Calculated properties

## Cu diffusion along the Σ13 (31-40)[0001] symmetric tilt grain boundary in hcp Ru
RPBE results
remark: the same calculation in r2SCAN missed its lab check
segregation energy referenced to the solute's lowest-energy site in bulk Ru (negative values favor segregation): -0.64 eV

## interphase-boundary diffusion of In along coincidence-matched Ru(0001)/Ti-terminated TiN(111), matched at 16:13 surface cells, rotated by 13.9°, TiN strained by 0.3% and 0.3%
RPBE results
remark: the same calculation in r2SCAN missed its lab check; an idealized interface
segregation energy referenced to the solute's lowest-energy site in bulk Ru (negative values favor segregation): -0.71 eV